When La2Ni2O5 (C2/c) is calculated with r2SCAN+U shifted to the HSE06 gap, the refractive index at long wavelengths is 2.27, the electronic permittivity is 5.16, the refractive index at 589 nm is 2.38, the birefringence at long wavelengths is 0.077, the birefringence at 589 nm is 0.109 and the Abbe number is 14. When Ba3MgRe2N6 (P-3m1, no. 164) is calculated with r2SCAN shifted to the HSE06 gap, the refractive index at long wavelengths is 2.37, the electronic permittivity is 5.64, the refractive index at 589 nm is 2.55, the birefringence at long wavelengths is 0.085, the birefringence at 589 nm is 0.079 and the onset of direct absorption at 1 per μm is 2.84 eV. We ran r2SCAN+rVV10 shifted to the HSE06 gap on KPd2Se3 (R-3m) and found that its refractive index at long wavelengths is 3.31, its electronic permittivity is 11.0, its refractive index at 589 nm is 3.61, its birefringence at long wavelengths is 0.735, its birefringence at 589 nm is 0.873 and its onset of direct absorption at 1 per μm is 1.23 eV. We ran r2SCAN+rVV10 shifted to the HSE06 gap on Nd3CuGeSe7 (P63, no. 173) and found that its refractive index at long wavelengths is 2.82, its electronic permittivity is 7.97, its refractive index at 589 nm is 3.12, its birefringence at long wavelengths is 0.076, its birefringence at 589 nm is 0.131 and its onset of direct absorption at 1 per μm is 2.44 eV. When CsPaSb2 (R-3m, no. 166) is calculated with r2SCAN+rVV10 shifted to the HSE06 gap, the refractive index at long wavelengths is 3.28, the electronic permittivity is 10.8, the refractive index at 589 nm is 3.47, the birefringence at long wavelengths is 0.754, the birefringence at 589 nm is 0.113 and the onset of direct absorption at 1 per μm is 1.57 eV. We ran r2SCAN+U+rVV10 shifted to the HSE06 gap on NaTlCoCl4 (P21/m, no. 11) and found that its refractive index at long wavelengths is 1.81, its electronic permittivity is 3.26, its refractive index at 589 nm is 1.84, its birefringence at long wavelengths is 0.056, its birefringence at 589 nm is 0.063 and its Abbe number is 30. We ran r2SCAN+rVV10 shifted to the HSE06 gap on RbKWS4 (P21/m, no. 11) and found that its refractive index at long wavelengths is 2.21, its electronic permittivity is 4.89, its refractive index at 589 nm is 2.40, its birefringence at long wavelengths is 0.052, its birefringence at 589 nm is 0.089 and its Abbe number is 7.0. When C18H30O24Zn3 (C2) is calculated with r2SCAN+rVV10 shifted to the HSE06 gap, the refractive index at long wavelengths is 1.70, the electronic permittivity is 2.88, the refractive index at 589 nm is 1.74, the birefringence at long wavelengths is 0.275, the birefringence at 589 nm is 0.311 and the Abbe number is 25. We ran r2SCAN+rVV10 shifted to the HSE06 gap on C14H20BN (P21/m, no. 11) and found that its refractive index at long wavelengths is 1.73, its electronic permittivity is 3.01, its refractive index at 589 nm is 1.77, its birefringence at long wavelengths is 0.194, its birefringence at 589 nm is 0.232 and its Abbe number is 26. When Ca2PN3 (Cmce) is calculated with r2SCAN shifted to the HSE06 gap, the refractive index at long wavelengths is 2.13, the electronic permittivity is 4.54, the refractive index at 589 nm is 2.19, the birefringence at long wavelengths is 0.072, the birefringence at 589 nm is 0.085 and the Abbe number is 27. We ran r2SCAN shifted to the HSE06 gap on SrReH9 (P63/mmc, no. 194) and found that its refractive index at long wavelengths is 1.96, its electronic permittivity is 3.84, its refractive index at 589 nm is 2.00, its birefringence at long wavelengths is 0.054, its birefringence at 589 nm is 0.061 and its Abbe number is 34. When Ag3Ni2F7 (I4/mmm, no. 139) is calculated with r2SCAN+U shifted to the HSE06 gap, the refractive index at long wavelengths is 1.68, the electronic permittivity is 2.84, the refractive index at 589 nm is 1.71, the birefringence at long wavelengths is 0.003, the birefringence at 589 nm is 0.003 and the Abbe number is 41. When BaGeIrO6 (P312, no. 149) is calculated with r2SCAN shifted to the HSE06 gap, the refractive index at long wavelengths is 2.29, the electronic permittivity is 5.26, the refractive index at 589 nm is 2.52, the birefringence at long wavelengths is 0.319, the birefringence at 589 nm is 0.605 and the onset of direct absorption at 1 per μm is 1.74 eV. We ran r2SCAN shifted to the HSE06 gap on EuGeSbO6 (P312) and found that its refractive index at long wavelengths is 1.87, its electronic permittivity is 3.51, its refractive index at 589 nm is 1.92, its birefringence at long wavelengths is 0.027, its birefringence at 589 nm is 0.041 and its Abbe number is 21. When C12H10HgSe2 (P21/c) is calculated with r2SCAN+rVV10 shifted to the HSE06 gap, the refractive index at long wavelengths is 2.06, the electronic permittivity is 4.26, the refractive index at 589 nm is 2.17, the birefringence at long wavelengths is 0.241, the birefringence at 589 nm is 0.294 and the Abbe number is 13. We ran r2SCAN shifted to the HSE06 gap on Mg2ZnTeO6 (R3) and found that its refractive index at long wavelengths is 1.85, its electronic permittivity is 3.42, its refractive index at 589 nm is 1.88, its birefringence at long wavelengths is 0.008, its birefringence at 589 nm is 0.006 and its Abbe number is 40. We ran r2SCAN+rVV10 shifted to the HSE06 gap on Cs2SiS3 (C2/m, no. 12) and found that its refractive index at long wavelengths is 1.91, its electronic permittivity is 3.65, its refractive index at 589 nm is 1.96, its birefringence at long wavelengths is 0.089, its birefringence at 589 nm is 0.104 and its Abbe number is 25. We ran r2SCAN shifted to the HSE06 gap on Ag3Zn2F7 (I4/mmm, no. 139) and found that its refractive index at long wavelengths is 1.65, its electronic permittivity is 2.74, its refractive index at 589 nm is 1.68, its birefringence at long wavelengths is 0.002, its birefringence at 589 nm is 0.003 and its Abbe number is 44. We ran r2SCAN shifted to the HSE06 gap on SrCu2TiS4 (I222) and found that its refractive index at long wavelengths is 2.72, its electronic permittivity is 7.42, its refractive index at 589 nm is 3.06, its birefringence at long wavelengths is 0.060, its birefringence at 589 nm is 0.299 and its onset of direct absorption at 1 per μm is 1.30 eV. When Rb5KBr6 (C2/m, no. 12) is calculated with r2SCAN+rVV10 shifted to the HSE06 gap, the refractive index at long wavelengths is 1.60, the electronic permittivity is 2.57, the refractive index at 589 nm is 1.62, the birefringence at long wavelengths is 0.000, the birefringence at 589 nm is 0.000 and the Abbe number is 39. When Rb2FeCl2F2 (C2/m, no. 12) is calculated with r2SCAN+U shifted to the HSE06 gap, the refractive index at long wavelengths is 1.61, the electronic permittivity is 2.60, the refractive index at 589 nm is 1.63, the birefringence at long wavelengths is 0.046, the birefringence at 589 nm is 0.052 and the Abbe number is 46. When Ni2V3W(PO4)6 (P1, no. 1) is calculated with r2SCAN+U shifted to the HSE06 gap, the refractive index at long wavelengths is 1.83, the electronic permittivity is 3.33, the refractive index at 589 nm is 1.95, the birefringence at long wavelengths is 0.047, the birefringence at 589 nm is 0.083 and the onset of direct absorption at 1 per μm is 2.17 eV. We ran r2SCAN+rVV10 shifted to the HSE06 gap on C3H14N2O11S2U (P-1) and found that its refractive index at long wavelengths is 1.65, its electronic permittivity is 2.74, its refractive index at 589 nm is 1.67, its birefringence at long wavelengths is 0.065, its birefringence at 589 nm is 0.063 and its Abbe number is 46. We ran r2SCAN+rVV10 shifted to the HSE06 gap on ordered SnSe0.5S0.5 (P21/m, no. 11) and found that its refractive index at long wavelengths is 3.69, its electronic permittivity is 13.6, its refractive index at 589 nm is 4.89, its birefringence at long wavelengths is 0.184, its birefringence at 589 nm is 0.638 and its onset of direct absorption at 1 per μm is 1.49 eV.